Simulation summary

Ru(EtCp)2 adsorbed on Si0.5Ge0.5(100), with OH on each dimer's Si and H on its Ge, on alternate sides of the row, molecularly adsorbed at 0.82 per nm² by RPBE-D3//r2SCAN+rVV10 (remark: not checked against measurements; one random arrangement of the alloy) => adsorption energy, defined as E(adsorbate/surface) − E(surface) − E(free adsorbate) -0.90 eV
NO/Si(100) adsorption system, bare p(2×2) substrate with buckled dimers, molecularly adsorbed at 0.85 per nm² by RPBE-D3//r2SCAN+rVV10 (remark: the same calculation in r2SCAN+rVV10 missed its lab check) => adsorption energy, defined as E(adsorbate/surface) − E(surface) − E(free adsorbate) -1.55 eV
ZrCl$_4$(ads) on clean Ta(110), molecularly adsorbed at 0.81 per nm² by vdW-DF2 (remark: the same calculation in r2SCAN+rVV10 missed its lab check; partly dissociated, with a bond stretched by over 18%) => adsorption energy, defined as E(adsorbate/surface) − E(surface) − E(free adsorbate) -2.00 eV
InMe3 adsorbed on diamond(100)-(2×1), with one H on each dimer atom, molecularly adsorbed at 0.99 per nm² by rev-vdW-DF2//r2SCAN+rVV10 (remark: not checked against measurements) => adsorption energy, defined as E(adsorbate/surface) − E(surface) − E(free adsorbate) -0.42 eV
Si2H6 adsorbed on Si-terminated C54-TiSi2(111) precovered with 8.8 Si per nm², 1.36 nm² cell by r2SCAN+rVV10//rev-vdW-DF2 (remark: the same calculation in rev-vdW-DF2 missed its lab check on clean surfaces) => energy of adsorption (negative = exothermic) -0.34 eV
tricarbonyl(1,3-cyclohexadiene)ruthenium adsorbed on bare Ru(0001), molecularly adsorbed at 0.99 per nm² by r2SCAN+rVV10 (remark: this method missed its lab check; at best metastable, as a reacted form is lower in r2SCAN+rVV10) => adsorption energy, defined as E(adsorbate/surface) − E(surface) − E(free adsorbate) -4.23 eV
AlMe3 adsorbed on fluorinated monoclinic HfO2(-111), with 18.3 F per nm², molecularly adsorbed at 0.76 per nm² by HSE06-D3//r2SCAN+rVV10 (remark: not checked against measurements; partly dissociated, with a bond stretched by over 18%; counts from the monomer, though the vapour can be largely dimers; the surface is metastable, as it has a lower form; at best metastable, as a reacted form is lower in r2SCAN+rVV10; a bond of the surface opens) => adsorption energy, defined as E(adsorbate/surface) − E(surface) − E(free adsorbate) -1.03 eV
EtOH adsorbed on fluorinated monoclinic ZrO2(-111), with 18.0 F per nm², molecularly adsorbed at 0.75 per nm² by r2SCAN+rVV10 (remark: not checked against measurements; the surface is metastable, as it has a lower form; a bond of the surface opens) => adsorption energy, defined as E(adsorbate/surface) − E(surface) − E(free adsorbate) -1.39 eV
HF on Ge(111) terminated by one Cl atom per surface Ge atom, molecularly adsorbed at 0.80 per nm² by r2SCAN+rVV10 (remark: not checked against measurements) => adsorption energy, defined as E(adsorbate/surface) − E(surface) − E(free adsorbate) -0.17 eV
C$_2$H$_2$ adsorbate on NH$_2$/NH-terminated β-Si$_3$N$_4$(0001) (6.0 NH$_2$ nm⁻², 6.0 NH nm⁻²), molecularly adsorbed at 0.67 per nm² by rev-vdW-DF2//r2SCAN+rVV10 (remark: not checked against measurements) => adsorption energy, defined as E(adsorbate/surface) − E(surface) − E(free adsorbate) -0.24 eV
ZrCl$_4$ adsorbate on a clean AlN(10$\bar{1}$0) substrate, molecularly adsorbed at 1.08 per nm² by ωB97M-V//r2SCAN+rVV10 (remark: not checked against measurements) => adsorption energy, defined as E(adsorbate/surface) − E(surface) − E(free adsorbate) -5.47 eV
HCHO(ads) on a-Al$_2$O$_3$, OH site density 7.2 /nm², molecularly adsorbed at 0.90 per nm² by RPBE-D3//r2SCAN+rVV10 (remark: not checked against measurements; one small patch, and a learned potential made the glass; the surface is metastable, as it has a lower form; at best metastable, as a reacted form is lower in r2SCAN+rVV10) => adsorption energy, defined as E(adsorbate/surface) − E(surface) − E(free adsorbate) -0.72 eV
AlH$_3$(N(CH$_3$)$_3$) adsorption on Al-terminated Al$_3$Ti(110) by optB88-vdW//rev-vdW-DF2 (remark: the same calculation in rev-vdW-DF2 missed its lab check) => energy of adsorption (negative = exothermic) -1.39 eV, formation energy relative to Al(s), CH$_4$(g), NH$_3$(g) and H$_2$(g) 1.00 eV
SiClI3 adsorbed on Si-terminated Mo3Si(110) by RPBE//rev-vdW-DF2 (remark: the same calculation in rev-vdW-DF2 missed its lab check; some starts fell apart, so it may be short-lived) => energy of adsorption (negative = exothermic) -0.83 eV, formation energy relative to HCl(g), SiH$_4$(g), HI(g) and H$_2$(g) -3.23 eV
otherwise bare RuO$_2$(110) slab with adsorbed ethanethiol, molecularly adsorbed at 0.85 per nm² by r2SCAN+rVV10 (remark: this method missed its lab check; the slab's magnetism is unchecked; the slab's magnetism is probably much exaggerated; at best metastable, as a reacted form is lower in r2SCAN+rVV10) => adsorption energy, defined as E(adsorbate/surface) − E(surface) − E(free adsorbate) -1.95 eV
CH$_4$(ads) on clean Pd(111), molecularly adsorbed at 0.95 per nm² by vdW-DF2 (remark: the same calculation in r2SCAN+rVV10 missed its lab check) => adsorption energy, defined as E(adsorbate/surface) − E(surface) − E(free adsorbate) -0.15 eV
adsorbed CHCOH on Ni(111) by optB88-vdW//rev-vdW-DF2 (remark: the same calculation in rev-vdW-DF2 missed its lab check) => energy of adsorption (negative = exothermic) -3.14 eV, formation energy relative to CH$_4$(g), H$_2$O(g) and H$_2$(g) 2.30 eV
Ta(NMe2)5 adsorbed on 4H-SiC(0001), with one OH on each top Si atom, coverage 1.02 per nm², intact by rev-vdW-DF2//r2SCAN+rVV10 (remark: not checked against measurements; an idealized termination) => adsorption energy, defined as E(adsorbate/surface) − E(surface) − E(free adsorbate) -0.68 eV
Ru(CO)4 adsorbed on Al-terminated RuAl(100) precovered with 3.7 C2H5 per nm², 1.07 nm² cell by RPBE//rev-vdW-DF2 (remark: the same calculation in rev-vdW-DF2 missed its lab check on clean surfaces; it may split as it lands) => energy of adsorption (negative = exothermic) -0.11 eV, change in adsorption energy relative to the clean surface (positive = weaker binding) 1.86 eV
AlMe2Cl adsorbed on GaN(10-10), with one OH on each top Ga and one H on each top N, coverage 1.01 per nm², intact by RPBE-D3//r2SCAN+rVV10 (remark: not checked against measurements; counts from the monomer, though the vapour can be largely dimers) => adsorption energy, defined as E(adsorbate/surface) − E(surface) − E(free adsorbate) -1.60 eV
HfCl$_4$ adsorbed on TiN(111) with a full monolayer of O at the next N lattice sites and 1/3 ML H bonded to the O, molecularly adsorbed at 1.08 per nm² by RPA@PBEsol//r2SCAN+rVV10 (remark: not checked against measurements; an idealized termination) => adsorption energy, defined as E(adsorbate/surface) − E(surface) − E(free adsorbate) -1.15 eV
adsorbed BH$_2$Cl on Ir(111) by RPBE//rev-vdW-DF2 (remark: the same calculation in rev-vdW-DF2 missed its lab check) => energy of adsorption (negative = exothermic) -1.23 eV, formation energy relative to BH$_3$(g), HCl(g) and H$_2$(g) -2.11 eV
CO$_2$ on the rutile SnO$_2$(110) facet, hydroxylated with 4.7 terminal and 4.7 bridging OH per nm², molecularly adsorbed at 0.78 per nm² by rev-vdW-DF2//r2SCAN+rVV10 (remark: not checked against measurements; depends on the slab's thickness) => adsorption energy, defined as E(adsorbate/surface) − E(surface) − E(free adsorbate) -0.24 eV
N,N'-dimethyl-2,4-pentanediimine (enamine) adsorbed on α-cristobalite SiO2(101) with 4.9 single silanols per nm², molecularly adsorbed at 0.61 per nm² by rev-vdW-DF2//r2SCAN+rVV10 (remark: the same calculation in r2SCAN+rVV10 missed its lab check; at best metastable, as a reacted form is lower in r2SCAN+rVV10) => adsorption energy, defined as E(adsorbate/surface) − E(surface) − E(free adsorbate) -1.07 eV
ZnCl2 adsorbed on hydroxylated bixbyite In2O3(111), with 3.4 bridging OH per nm², coverage 0.56 per nm², intact by r2SCAN+rVV10 (remark: not checked against measurements; a bond of the surface opens) => adsorption energy, defined as E(adsorbate/surface) − E(surface) − E(free adsorbate) -2.48 eV
adsorbed BI$_3$ on Mo(321) by RPBE//rev-vdW-DF2 (remark: the same calculation in rev-vdW-DF2 missed its lab check; an adsorbate has partly split; some starts fell apart, so it may be short-lived) => energy of adsorption (negative = exothermic) -0.75 eV, formation energy relative to HI(g), BH$_3$(g) and H$_2$(g) -2.21 eV
AlMe3 adsorbed on bare monoclinic WO3(001), molecularly adsorbed at 0.92 per nm² by HSE06-D3//r2SCAN+rVV10 (remark: not checked against measurements; the gap nearly closes, so it's sensitive to the cell and method; counts from the monomer, though the vapour can be largely dimers; at best metastable, as a reacted form is lower in r2SCAN+rVV10) => adsorption energy, defined as E(adsorbate/surface) − E(surface) − E(free adsorbate) -1.09 eV
XeF$_2$ on fluorinated rutile TiO$_2$(110) (5.2 terminal F and 5.2 bridging F per nm²), molecularly adsorbed at 0.87 per nm² by HSE06-D3//r2SCAN+rVV10 (remark: not checked against measurements; depends on the slab's thickness; the surface is metastable, as it has a lower form) => adsorption energy, defined as E(adsorbate/surface) − E(surface) − E(free adsorbate) -0.33 eV
NO adsorbed on Mo/N-terminated β-Mo2N(001) by rev-vdW-DF2 (remark: this method missed its lab check) => energy of adsorption (negative = exothermic) -3.77 eV, formation energy relative to NH$_3$(g), H$_2$O(g) and H$_2$(g) 0.44 eV
NH$_3$ adsorbate on a clean In$_{0.5}$Ga$_{0.5}$As(110) substrate, molecularly adsorbed at 0.69 per nm² by ωB97M-V//r2SCAN+rVV10 (remark: the same calculation in r2SCAN+rVV10 missed its lab check; the alloy is an ordered stand-in) => adsorption energy, defined as E(adsorbate/surface) − E(surface) − E(free adsorbate) -1.28 eV
H$_2$* on β-Ga$_2$O$_3$(010) fluorinated with 2.9 on-top and 8.7 bridging F per nm², molecularly adsorbed at 0.73 per nm² by ωB97M-V//r2SCAN+rVV10 (remark: not checked against measurements; the surface is metastable, as it has a lower form) => adsorption energy, defined as E(adsorbate/surface) − E(surface) − E(free adsorbate) -0.23 eV
pyridine adsorbed on bare wurtzite ZnO(10-10), molecularly adsorbed at 0.75 per nm² by rev-vdW-DF2//r2SCAN+rVV10 => adsorption energy, defined as E(adsorbate/surface) − E(surface) − E(free adsorbate) -1.38 eV